Task: estimate the BEEF-vdW result for the Mg-Sc-Zn compound MgScZn (#189).
Answer: formation energy -0.22 eV per atom

Q: What does DFT-HSE06 give for La3LuO6 (P3m1) (at 10 GPa)?
A: The computed smallest direct gap is 5.455 eV.

Task: estimate the rMS-RPBEl result for ZrCaP2O8 (#12).
Answer: mean electron effective mass 1.81 electron masses

Task: estimate the PET-MAD-S 1.6 (machine-learned potential) result for cadmium mercury telluride (CdHg3Te4) (#160).
Answer: volume 35.5 Å³ per atom

Q: What does DFT-r2SCAN give for Al2AuAg3La2Mg2 (#5)?
A: The lowest optical phonon at the zone centre (negative if imaginary) is 52.03 cm⁻¹.

Task: estimate the DFT-HSE06 result for the K-Mg-Bi compound KMg4Bi3 (#123).
Answer: computed smallest direct gap 0.919 eV

Task: estimate the DFT-r2SCAN result for vanadium silicide (VSi2) (#70).
Answer: lowest optical phonon at the zone centre (negative if imaginary) 208.2 cm⁻¹

Q: What does DFT-HSE06 give for LaPdSi (I41md)?
A: The lowest optical phonon at the zone centre (negative if imaginary) is 74.16 cm⁻¹.

Task: estimate the DFT-PBEsol result for the Nb-Ti-Al compound NbTiAl (#74).
Answer: density of states within about 0.2 eV of the Fermi level 0.884 states/eV per atom, shear modulus (Hill average) 76.53 GPa, Young's modulus (Hill average) 194.2 GPa, Drude plasma energy (mean over directions) 3.923 eV, resistivity times mean free path, ρλ (mean over directions) 10.87 10⁻¹⁶ Ω m² and Poisson's ratio (Hill average) 0.269

Q: What does DFT-HSE06 give for the Ag-In compound Ag4In (#87)?
A: The volume is 18.5 Å³ per atom.

Task: estimate the GW (G0W0@r²SCAN) result for K4H2ClBr (#10) (at 4 GPa).
Answer: computed smallest direct gap 7.087 eV

Q: What does DFT-HSE06 give for silver zinc gallium selenide (AgZn2GaSe4) (#121) (ε_[110] = +1.2%, uniaxial)?
A: The mean transverse strain is -0.382 %.

Task: estimate the r²SCAN+D3(BJ) result for AsP3 (#164).
Answer: density 3.137 g/cm³, mean distance to the nearest neighbour 2.273 Å, lattice constant a 6.692 Å, lattice constant c 4.582 Å, mean distance from P to its 3 nearest neighbours 2.284 Å and mean distance from As to its 3 nearest neighbours 2.375 Å

Q: What does DFT-PBEsol give for titanium platinum lead silicide (Ti2Pt2PbSi) (#160)?
A: The computed band gap is 0.72 eV.

Q: What does N12 give for tantalum vanadium iridium oxide (TaVIr2O8) (#71) (+0.5% (001) biaxial strain)?
A: The density of states within about 0.4 eV of the Fermi level is 0.498 states/eV per atom, the largest spin moment on one atom is 0.000 μB, the energy relative to the unstrained cell is 0.972 meV/atom and the mean in-plane stress, positive in tension is 3.375 GPa.

Task: estimate the DFT (LDA) result for the Ta-Ru-Co compound TaRuCo (#194).
Answer: volume 13.2 Å³ per atom

Q: What does DFT-PBEsol give for lithium lanthanum oxide (LiLaO2) (#166) (remark: without LO-TO splitting)?
A: The highest zone-center phonon frequency is 769 cm⁻¹.

Task: estimate the HSE06+D3 result for N (#63) (ε_[010] = +3%, uniaxial) (remark: doubtful: two programs disagree under rev-vdW-DF2).
Answer: volume 21.6 Å³ per atom

Q: What does PBEsol+SOC give for scandium aluminum nitride (Sc2AlN3) (#47)?
A: The mean electron effective mass is 0.19 electron masses.

Task: estimate the PET-OMAD-S (machine-learned potential) result for BaSrMg4 (F-43m).
Answer: bulk modulus 22 GPa

Q: What does mBEEF give for PdSnSb2 (Cmmm)?
A: The density of states within about 0.2 eV of the Fermi level is 0.526 states/eV per atom and the mean Fermi velocity is 7.908 10⁵ m/s.

Task: estimate the GW (G0W0@r²SCAN) result for antifluorite Na2S.
Answer: computed band gap 4.47 eV

Q: What does DFT-HSE06 give for B4 MgSe (ε_[1-100] = +1.5%, uniaxial)?
A: The volume is 26.4 Å³ per atom.

Task: estimate the HSE03 result for manganese iron silicide (Mn2FeSi) (#216) (in the Mn2FeGe lattice).
Answer: net magnetic moment 2.78 μB per atom